When Co2B in I4/mcm, no. 140 (double counting: fixed, bands: r2scan, kelvin: 600) is calculated with r²SCAN+DMFT at 600 K with a fixed double counting (remark: with mostly assumed scattering), the κ_e(600 K) from paramagnetic DMFT is 28.7 W/mK.
When MnNi2Al3 in Cmmm is calculated with r²SCAN+DMFT at 600 K with a fixed double counting (remark: with mostly assumed scattering), the κ_e(600 K) from paramagnetic DMFT is 21.6 W/mK.
We ran r²SCAN+DMFT at 600 K with a fixed double counting on HfCoSn in P-62m (remark: with mostly assumed scattering) and found that its κ_e(600 K) from paramagnetic DMFT is 10.4 W/mK.